{"formula": "Sc2HfS4", "sg": "Cmmm", "case": "neutral H interstitial, 28-atom cell", "xc": "HISS", "density of states within about 0.4 eV of the Fermi energy [states/eV per atom]": 0.302}
{"formula": "trigonal PtNi₂Al₃", "sg": "#164", "xc": "HSE06", "density of states within about 0.4 eV of the Fermi energy [states/eV per atom]": 0.301}
{"formula": "FeCoSi", "sg": "P-62m", "xc": "r²SCAN+rVV10", "density of states within about 0.4 eV of the Fermi energy [states/eV per atom]": 0.495, "spin polarisation near the Fermi level [%]": -58.49, "max. atomic spin moment ms [Bohr magnetons]": 2.601}
{"formula": "Pt2Cu3", "sg": "Pm", "case": "neutral N interstitial, 30-atom cell", "xc": "HSE12s", "density of states within about 0.4 eV of the Fermi energy [states/eV per atom]": 0.323}
{"formula": "orthorhombic Ca₄Ag₂CN", "sg": "#38", "xc": "r²SCAN", "density of states within about 0.4 eV of the Fermi energy [states/eV per atom]": 0.361, "Ca₂AgN–Ca₂AgC mixing energy (Cmcm endmembers as reference) [meV/atom]": 2.327}
{"formula": "tetragonal Ba₃Pd₄Au₄", "sg": "#121", "case": "neutral Pd-site vacancy, 33-atom cell", "xc": "HSE06", "remark": "doubtful: the average over energy may be far from the value at the Fermi level itself, and can even change the other way", "density of states within about 0.4 eV of the Fermi energy [states/eV per atom]": 0.147}
{"formula": "rhombohedral Ta₂CoAl₃", "sg": "#166", "xc": "vdW-DF3-opt2", "density of states within about 0.4 eV of the Fermi energy [states/eV per atom]": 0.765}
{"formula": "tetragonal Ti₂In₅", "sg": "#127", "xc": "r²SCAN+SOC", "density of states within about 0.4 eV of the Fermi energy [states/eV per atom]": 0.617}